Calculated properties

According to DFT (r2SCAN), cubic LiGdHgPb [F4̄3m, No. 216] has a Fermi-level density of states g(E_F) in the presence of SOC of 0.16 per eV per atom.